Measurements on CuAlSe2 (I-42d) find a band gap of 2.67 eV (direct). r²SCAN+rVV10 predicts that chalcopyrite CuAlSe₂ has a theoretical minimum direct band gap of 1.52 eV.